Simulation summary

Crystal & Space group & Case & Functional & Remark & Result \\
\hline
trigonal Al6P5Sb & P3m1, trigonal & - & PET-OMat-S (machine-learned potential) & - & softest optical mode frequency at q = 0 (negative if unstable) 44.56 cm^-1; average lattice thermal conductivity at room temperature 26.84 W m-1 K-1; lattice thermal conductivity perpendicular to the c axis at room temperature 35.51 W m-1 K-1; κph ∥ c at room temperature 9.498 W m-1 K-1; directionally averaged lattice thermal conductivity at room temperature without isotope scattering 26.95 W m-1 K-1 \\
rock-salt lead monoselenide & Fm-3m, cubic & -1.2% axial strain in the [111] direction & LDA & - & softest optical mode frequency at q = 0 (negative if unstable) 57.13 cm^-1 \\
PtNiCu2 & P4/mmm & - & LDA & - & volume per atom 12 A^3/atom \\
HfNi2Si2 & I4/mmm & at 15 GPa & HSE06 & - & softest optical mode frequency at q = 0 (negative if unstable) 165.3 cm^-1 \\
zinc monoxide & - & -1% axial strain in the [1-100] direction & rigid-ion Morse (force field) & - & strain energy per atom 0.380 meV/atom; uniaxial stress (+ tensile, − compressive) -1.031 GPa \\
tetragonal AgCaAsS4 & I-4, tetragonal & - & evGW0@r²SCAN & - & theoretical smallest direct gap 3.551 eV \\
Pd3InSnBi & R3 & - & r2SCAN & - & softest optical mode frequency at q = 0 (negative if unstable) 44.28 cm^-1 \\
monoclinic Cs3Rb3H3BrCl2 & Cm, monoclinic & - & r²SCAN+D3(BJ)-ATM & - & Γ-point frequency of the computational cell's topmost phonon branch 581.9 cm^-1; enthalpy of mixing ΔH_mix from the R3m end members CsRbHCl and CsRbHBr 1.392 meV/atom \\
monoclinic Au3NbSeS2Te & Cm, monoclinic & - & HSE06 & - & theoretical band gap 1.4 eV \\
tetragonal ordered Mg0.5Zn0.5La & P4/mmm, tetragonal & - & PBEsol+SOC & - & electronic density of states near the Fermi level (within about 0.2 eV) 0.889 states/eV per atom; average Fermi velocity 3.298 10⁵ m/s \\
InAlAsSb & Pmm2 & +2.4% uniaxial strain along [010] & r2SCAN & - & volume per atom 29 A^3/atom \\
rhombohedral MgSnAsSb & R3m, rhombohedral & - & HSEsol+SOC & - & theoretical smallest direct gap 0.400 eV \\
Sr3V2O8 & R-3m & -2.4% biaxial strain in the (0001) plane & r2SCAN & - & strain energy per atom 7.494 meV/atom; average of the two in-plane principal stresses (tension taken as positive) -3.710 GPa \\
tetragonal iridium(IV) selenide & P42/mnm, tetragonal & - & PET-MAD-S 1.6 (machine-learned potential) & - & softest optical mode frequency at q = 0 (negative if unstable) -74.04 cm^-1 \\
trigonal ordered CdS0.25Se0.75 & P3m1, trigonal & - & r²SCAN+D3(BJ) & - & volume per atom 28 A^3/atom \\
CmPd2 & Fd-3m & - & optPBE-vdW & not the ground state & formation energy -0.8 eV per atom \\
tetragonal WRu2Ni & P4/mmm, tetragonal & - & LDA & - & electronic density of states near the Fermi level (within about 0.2 eV) 0.614 states/eV per atom; average Fermi velocity 4.467 10⁵ m/s \\
tetragonal SrMo2Si2C & P4/mmm, tetragonal & [100], [001] shear strain component = +1.2% & PBEsol & - & softest optical mode frequency at q = 0 (negative if unstable) 138.5 cm^-1 \\
tetragonal AgAuCdSiS4 & I-4, tetragonal & - & Hartree-Fock & - & softest optical mode frequency at q = 0 (negative if unstable) -32.06 cm^-1 \\
orthorhombic Au3Cu5 & Cmmm, orthorhombic & (001) biaxial strain, ε = -2.4% & r2SCAN & - & longest Cu bond length in the first coordination shell 2.735 Å; strain perpendicular to the (001) plane 3.455 % \\
La2AsSb & P4/mmm & - & LDA & - & electronic density of states near the Fermi level (within about 0.2 eV) 0.127 states/eV per atom \\
Zr2ZnN & R-3m & - & optB88-vdW & - & formation energy -1.1 eV per atom \\
cubic Zr6PdIn & Pm-3, cubic & - & HSE12 & without LO-TO splitting & top zone-centre optical mode 249 cm^-1 \\
LaRhF6 & R-3 & - & r2SCAN & doubtful: it relaxed to a cell whose proportions differ from the given one's by over 8% & softest optical mode frequency at q = 0 (negative if unstable) 112.0 cm^-1; relative permittivity εr (electronic contribution, averaged over directions) 2.660; mean long-wavelength refractive index 1.631 \\